DFT results

silicon, B_Si-Li_i associate, charge state 0, C_3v symmetry by PBEsol at r2SCAN's lattice -> mean distance from B to 4 Si neighbours (for the defect's B, 64-site cell, one k-point) 2.116 Å, bond length Li-B (at the defect, 64-site cell, one k-point) 2.221 Å